Simulation summary

revPBE+D3(BJ) gives monoclinic Cu4SeSO10 (Cm, #8) (remark: doubtful: it includes the strain energy of another functional's geometry) a mixing energy relative to Cu2SO5 and Cu2SeO5 in the C2/m structure of -1.989 meV per atom.